{"formula": "alpha-Al2O3", "sg": "No. 167", "case": "complex of Ge on the Al site and Hf on the Al site, charge -1, spin 1/2, about C3 symmetry, nucleus: Al with 6 O at 1.85 to 1.98 Å, 4.73 Å from the atom with the most spin, mean of 3 alike", "xc": "DD-PBE0 on HSE06 geometries", "remark": "the isotropic part lacks core polarization", "isotropic ²⁷Al HFCC [MHz]": 4.57, "²⁷Al anisotropic hyperfine constant b (A∥ = a + 2b) [MHz]": 0.36}
{"formula": "wurtzite AlN", "sg": "P63mc", "case": "Mg on Al's site next to S on N's site, charge +1, spin 1/2, about Cs symmetry, nucleus: Al with 4 N at 1.87 to 1.90 Å, 1.9 Å from the atom with the most spin, mean of 2 alike", "xc": "PBEsol on HSE06 geometries", "remark": "the isotropic part lacks core polarization", "isotropic ²⁷Al HFCC [MHz]": -17.5, "²⁷Al anisotropic hyperfine constant b (A∥ = a + 2b) [MHz]": 0.39}
{"formula": "HfSiO4", "sg": "I41/amd", "case": "Al on Si's site next to Si on Hf's site, charge -2, spin 1/2, about C1 symmetry, nucleus: Al with 4 O at 1.72 to 1.75 Å, part of the defect, 3.34 Å from the atom with the most spin", "xc": "HSE06", "remark": "the isotropic part lacks core polarization", "isotropic ²⁷Al HFCC [MHz]": 1.57, "²⁷Al anisotropic hyperfine constant b (A∥ = a + 2b) [MHz]": 0.66}
{"formula": "hexagonal La2O3", "sg": "P-3m1", "case": "Al on La's site next to Ge on La's site, charge 0, spin 1/2, about C1 symmetry, nucleus: Al with 4 O at 1.77 to 1.86 Å, part of the defect, 3.21 Å from the atom with the most spin", "xc": "DD-PBE0 on HSE06 geometries", "remark": "this charge is never the stable one; the isotropic part lacks core polarization", "isotropic ²⁷Al HFCC [MHz]": 8.13, "²⁷Al anisotropic hyperfine constant b (A∥ = a + 2b) [MHz]": 1.52}
{"formula": "monoclinic ZrO2", "sg": "P21/c", "case": "Al on Zr's site next to Y on Zr's site, charge -1, spin 1/2, about C1 symmetry, nucleus: Al with 6 O at 1.86 to 2.12 Å, part of the defect, 1.89 Å from the atom with the most spin", "xc": "PBEsol on HSE06 geometries", "remark": "this charge is never the stable one; the isotropic part lacks core polarization", "isotropic ²⁷Al HFCC [MHz]": -12.3, "²⁷Al anisotropic hyperfine constant b (A∥ = a + 2b) [MHz]": 0.77}
{"formula": "h-BN", "sg": "P63/mmc", "case": "Al on B's site next to O on N's site, at the measured lattice, charge 0, spin 1/2, about Cs symmetry, nucleus: Al with 3 N at 1.78 to 2.26 Å and 1 O at 1.88 Å, part of the defect, 2.34 Å from the atom with the most spin", "xc": "HSE06", "remark": "the isotropic part lacks core polarization", "isotropic ²⁷Al HFCC [MHz]": 511, "²⁷Al anisotropic hyperfine constant b (A∥ = a + 2b) [MHz]": 30.9}
{"formula": "3C-SiC", "sg": "No. 216", "case": "complex of Al on the Si site and a vacant C site, 3C polytype, charge 0, spin 1/2, about Cs symmetry, nucleus: Al with 3 C at 1.96 to 1.97 Å, part of the defect, 3.1 Å from the atom with the most spin", "xc": "HSE06", "remark": "the isotropic part lacks core polarization", "isotropic ²⁷Al HFCC [MHz]": -13.9, "²⁷Al anisotropic hyperfine constant b (A∥ = a + 2b) [MHz]": 1.29}
{"formula": "diamond (C)", "case": "complex of Al at a substitutional site and the vacancy, charge 0, spin 1/2, about Cs symmetry, nucleus: Al with 6 C at 1.98 to 2.06 Å, part of the defect, 2.06 Å from the atom with the most spin", "xc": "PBEsol on HSE06 geometries", "remark": "the isotropic part lacks core polarization", "isotropic ²⁷Al HFCC [MHz]": -35.0, "²⁷Al anisotropic hyperfine constant b (A∥ = a + 2b) [MHz]": 1.14}